[PBE] Ge3 Si3 Sn2 (Pm, #6): lattice constant a = 5.873 Å, b = 4.139 Å, lattice parameter c = 8.285 Å, mass per unit volume = 4.449 g/cm^3, mean NN distance = 2.488 Å, angle β between the conventional lattice vectors a and c = 90.19 deg
[PBEsol] Cd1 Cl4 Mn1, two-dimensional (2D) nanosheet, in-plane uniaxial ε = +2%, ⊥ shortest lattice translation, other dimensions kept constant: magnetic moment = 0.83 μB per atom
[PBEsol] ScTaPd6 (P4/mmm), +4.5% uniaxial strain along [001], other dimensions held (remark: doubtful): density of states N(E) averaged over approximately EF ± 0.2 eV = 0.239 states/eV per atom
[PBEsol] tetragonal SrRuO3 (I4/mcm, #140), (001)-plane biaxial strain: +1.6%: perpendicular strain ε⊥ along the (001) normal = -1.379 %
[PBE] Ga1 In3 N6 Sc2 (P4mm, #99), -1.2% strain applied along the [001] axis: average strain perpendicular to the loading direction = 0.387 %
[PBE] Au1 Pt2 (P-3m1, #164), lattice parameters set to Pt2Pd values: mean NN distance = 2.775 Å, ⟨dNN⟩ (Au site, 12-fold coordination) = 2.806 Å
[PBEsol] Mo1 Nb1 Si6 W1 (Fmm2, #42): lattice constant a = 4.552 Å, b = 7.931 Å, lattice parameter c = 13.65 Å, mass per unit volume = 7.293 g/cm^3, mean NN distance = 2.615 Å
[PET-MAD-S 1.6+D3(BJ) (machine-learned potential)] Mo4Se5Te3 (P3m1): minimum optical phonon frequency ω_min at the Γ point (imaginary modes negative) = 12.62 cm^-1